{"formula": "trigonal Bi2PtRh", "sg": "P-3m1, trigonal", "xc": "r2SCAN", "average volume of rhodium atoms by Bader partitioning [Å3]": 19.0, "average volume of platinum atoms by Bader partitioning [Å3]": 22.5, "average volume of bismuth atoms by Bader partitioning [Å3]": 23.3}
{"formula": "hexagonal P2Ru3SiZr3", "sg": "P-62m, hexagonal", "xc": "r2SCAN", "average volume of zirconium atoms by Bader partitioning [Å3]": 12.9, "average volume of ruthenium atoms by Bader partitioning [Å3]": 17.4, "average volume of silicon atoms by Bader partitioning [Å3]": 12.7, "average volume of phosphorus atoms by Bader partitioning [Å3]": 17.6}